DFT results

non-crystalline In-Ga oxide of metal composition In:Ga = 3:1, In atom (bonded to 5 O; 3.11 Å from the defect) at interstitial H (charge -1; as H on metal; nearest metals Ga at 1.6 Å, In at 2.4 Å, In at 3.1 Å, In at 3.3 Å and Ga at 3.6 Å) by r2SCAN (remark: such values missed their lab check, which had only other elements; a learned potential made the glass; usually not the lowest form at this charge; includes a lasting rearrangement of the glass; the sign means little, as η is near 1) -> ¹¹⁵In quadrupolar coupling constant C_Q -206 MHz, EFG tensor asymmetry 0.90
amorphous In-Ga-Zn oxide (In:Ga:Zn = 3:1:1), In atom (bonded to 5 O; 2.55 Å from the defect) at interstitial H (charge -1; as H on metal; nearest metals Zn at 1.6 Å, In at 2.3 Å, In at 2.6 Å, Zn at 3.7 Å and Ga at 3.7 Å) by HSE06 on r2SCAN geometries (remark: such values missed their lab check, which had only other elements; a learned potential made the glass; usually not the lowest form at this charge; includes a lasting rearrangement of the glass) -> ¹¹⁵In quadrupolar coupling constant C_Q -289 MHz
amorphous InGaZnO_x (In/Ga/Zn molar ratio 3/1/2), In atom (bonded to 6 O; 3.78 Å from the defect) at two interstitial H from a split H2 (charge 0; as one H on metal and a hydroxyl; the metals nearest to either H are Zn at 1.6 Å, Zn at 1.9 Å, Ga at 2.3 Å, Zn at 2.5 Å and In at 2.7 Å) by HSE06 on r2SCAN geometries (remark: such values missed their lab check, which had only other elements; a learned potential made the glass; includes a lasting rearrangement of the glass) -> ¹¹⁵In quadrupolar coupling constant C_Q -133 MHz
non-crystalline In2O3, In atom (neighbours O at 2.07, 2.18, 2.18, 2.29 and 2.31 Å; H at 1.91 Å; nearest metal In at 3.16 Å; 1.91 Å from the defect) at an O vacancy holding two H (charge 0; as two H on metals; the missing O was bonded to 4 In; nearest metals In at 2.1 Å, In at 2.2 Å, In at 2.4 Å, In at 2.9 Å and In at 3.9 Å) by LAK on r2SCAN geometries (remark: such values missed their lab check, which had only other elements; a learned potential made the glass) -> ¹¹⁵In quadrupolar coupling constant C_Q -227 MHz, EFG tensor asymmetry 0.87
non-crystalline In-Zn oxide of metal composition In:Zn = 2:1, In atom (bonded to 6 O; to 5 O without the defect; 3.61 Å from the defect) at an O vacancy (charge 0; the missing O was bonded to 3 In and 1 Zn; nearest metals In at 1.2 Å, In at 2.2 Å, In at 2.4 Å, Zn at 2.6 Å and In at 3.6 Å) by LAK on r2SCAN geometries (remark: such values missed their lab check, which had only other elements; a learned potential made the glass; it may ionize in a larger cell) -> ¹¹⁵In quadrupolar coupling constant C_Q 135 MHz
amorphous InGaZnO_x (In/Ga/Zn molar ratio 2/1/1), In atom (bonded to 5 O; to 6 O without the defect; 2.35 Å from the defect) at an O vacancy (charge 0; the missing O was bonded to 2 In, 1 Ga and 1 Zn; nearest metals Ga at 2.2 Å, Zn at 2.2 Å, In at 2.3 Å, In at 2.6 Å and In at 3.0 Å) by r2SCAN (remark: such values missed their lab check, which had only other elements; a learned potential made the glass; includes a lasting rearrangement of the glass) -> ¹¹⁵In quadrupolar coupling constant C_Q 163 MHz, EFG tensor asymmetry 0.79
non-crystalline In-Ga oxide of metal composition In:Ga = 2:1, In atom (bonded to 5 O; to 6 O without the defect; 3.12 Å from the defect) at two interstitial H from a split H2 (charge 0; as one H on metal and a hydroxyl; the metals nearest to either H are In at 1.7 Å, Ga at 2.5 Å, In at 2.7 Å, In at 2.8 Å and In at 3.0 Å) by r2SCAN (remark: such values missed their lab check, which had only other elements; a learned potential made the glass) -> ¹¹⁵In quadrupolar coupling constant C_Q 237 MHz, EFG tensor asymmetry 0.56
amorphous InGaZnO_x (In/Ga/Zn molar ratio 5/1/3), In atom (bonded to 4 O at 2.00 to 2.13 Å), defect-free, quenched sample 5 by HSE06 on r2SCAN geometries (remark: such values missed their lab check, which had only other elements; a learned potential made the glass) -> ¹¹⁵In quadrupolar coupling constant C_Q 205 MHz